According to HISS, hexagonal Se1 Ti2 [#194] (at the lattice parameters of Ti2S) has a density of states within about 0.2 eV of the Fermi level of 0.340 states/eV per atom.

At the LDA level, tetragonal F6 In1 Na1 Rb2 [#87] (+3.6% (110) biaxial strain) shows a calculated smallest direct gap of 5.129 eV.

At the r²SCAN+D4 level, tetragonal ordered Cs0.5Na0.5I [#129] shows a formation energy of -1.75 eV per atom.

At the BLYP level, rhombohedral Al2 As3 In5 P4 [#160] (+0.8% (0001) biaxial strain) shows a calculated smallest direct gap of 0.416 eV.

According to rVV10, trigonal Se3 Te1 V1 W1 [#156] has a density of states within about 0.2 eV of the Fermi level of 0.179 states/eV per atom, a spin polarisation near the Fermi level of -46.88 %, a shear modulus (Hill average) of 25.70 GPa, a Young's modulus (Hill average) of 64.74 GPa, an elastic constant C11 of 136.5 GPa and an elastic constant C12 of 39.10 GPa.

At the r2SCAN level, orthorhombic Al3 Pd1 Ta1 Ti1 [#38] shows a resistivity at 300 K of 25.4 μΩ cm.

According to MACE-MPA-0 (machine-learned potential), monoclinic B2 Ca1 Ni2 [#15] (remark: without LO-TO splitting) has a highest zone-center phonon frequency of 681 cm⁻¹.

According to r2SCAN, cubic Mn1 Ni7 [#225] (-1.5% (001) biaxial strain) has a lowest optical phonon at the zone centre (negative if imaginary) of 136.6 cm⁻¹.

At the PBEsol level, monoclinic La6 S1 Sb3 Se2 [#12] ([010] axis strained uniaxially by -3%) (remark: without LO-TO splitting) shows a highest zone-center phonon frequency of 206 cm⁻¹.

At the SevenNet-l3i5 (machine-learned potential) level, orthorhombic Ta7 W1 [#65] shows a bulk modulus of 202 GPa.

At the r²SCAN+SOC level, rhombohedral In1 N1 Ti2 [#166] (at the lattice parameters of Hf2InN) shows a density of states within about 0.2 eV of the Fermi level of 0.641 states/eV per atom and a mean Fermi velocity of 2.804 10⁵ m/s.

At the PBEsol level, tetragonal Al1 Ga1 N3 Sc1 [#107] shows an elastic constant C13 of 159.5 GPa, an elastic constant C33 of 377.4 GPa, an elastic constant C44 of 196.2 GPa, a Poisson's ratio (Hill average) of 0.216, a longitudinal speed of sound in a polycrystal of 9.107 km/s and a transverse speed of sound in a polycrystal of 5.484 km/s.

According to N12, Ba2AgPO6 [I4/m] has a volume of 13.1 Å³ per atom.

At the PBEsol level, monoclinic Ga2 La2 Se1 Te3 [#6] shows a formation energy of -1.19 eV per atom.

According to r²SCAN+rVV10, monoclinic Ba1 Nb1 O8 P2 [#12] ([100] axis strained uniaxially by +1.5%) has an energy relative to the unstrained cell of 0.556 meV/atom and a uniaxial stress, positive in tension of 0.807 GPa.

At the DD-r²SCANH level, tetragonal Al1 Be1 Sc1 Se4 [#82] shows a calculated smallest direct gap of 3.749 eV.

At the MS-B86bl level, orthorhombic Al5 In1 [#47] (remark: doubtful) shows a density of states within about 0.2 eV of the Fermi level of 0.382 states/eV per atom.

At the r²SCAN+D3(BJ)-ATM level, orthorhombic Mo3 Ti1 [#71] shows a density of states within about 0.2 eV of the Fermi level of 0.615 states/eV per atom, a mean Fermi velocity of 5.213 10⁵ m/s, a Drude plasma energy (mean over directions) of 6.263 eV and a resistivity times mean free path, ρλ (mean over directions) of 8.464 10⁻¹⁶ Ω m².

At the r2SCAN level, rhombohedral C1 Ga1 W2 [#160] (remark: without LO-TO splitting) shows a highest zone-center phonon frequency of 680 cm⁻¹.

According to RPA@r²SCAN, tetragonal Al1 Ni2 Pt1 [#119] (remark: doubtful: it includes the strain energy of another functional's geometry) has a formation energy of -0.53 eV per atom.

According to HSE06, orthorhombic Ba2 Hf1 P4 Rh2 Ti1 [#21] has a volume of 21.2 Å³ per atom.

According to PBEsol, Cd8SeTe7 [P-42m] has an elastic Debye temperature of 162.7 K.

At the PBEsol level, V3Mn2Fe [P4/mmm] shows a bulk modulus of 259 GPa.

At the MACE-MPA-0 (machine-learned potential) level, orthorhombic Co1 Ti1 W2 [#44] shows a formation energy of 0.04 eV per atom.

At the PBEsol level, cubic Au1 Cu1 Dy2 [#225] ([110]–[001] shear strain: +3%) shows a mean Fermi velocity of 0.869 10⁵ m/s, a spin polarisation near the Fermi level of -85.80 %, a largest spin moment on one atom of 4.654 μB and a shear stress of 0.946 GPa.

According to PET-OMAD-S (machine-learned potential), trigonal Al2 In1 P2 Sb1 [#156] has a shear modulus (Hill average) of 27.01 GPa, a Young's modulus (Hill average) of 71.06 GPa, an elastic constant C11 of 98.26 GPa, an elastic constant C12 of 47.72 GPa, an elastic constant C13 of 39.09 GPa and an elastic constant C33 of 131.7 GPa.

According to MS0, rhombohedral F6 In1 Na2 Tl1 [#146] has a calculated band gap of 4.34 eV.

According to r2SCAN, orthorhombic Cs2 Na2 Te4 Ti1 [#21] has a lattice constant a of 7.251 Å, a lattice constant b of 15.04 Å, a lattice constant c of 7.144 Å, a density of 3.709 g/cm³, a mean distance to the nearest neighbour of 3.021 Å and a mean distance from Cs to its 14 nearest neighbours of 4.362 Å.

At the PBEsol+DMFT level, NbB4 [C2/m] shows a largest lasting moment of a d shell in the paramagnet of 0.113 μB, a largest instantaneous moment of a d shell of 1.685 μB and a mass enhancement of the quasiparticles of 1.071.

According to HSEsol, trigonal Fe2 In3 [#164] has a volume of 19.0 Å³ per atom.

According to PBEsol, Mg3Cd3Se2Te4 [P3m1] (-1% biaxial strain in the (0001) plane) (remark: without LO-TO splitting) has a highest zone-center phonon frequency of 302 cm⁻¹.

According to HSE06, TiSi2C3 [Pmm2] (on the lattice of ZrSi2C3) has a calculated band gap of 2.06 eV.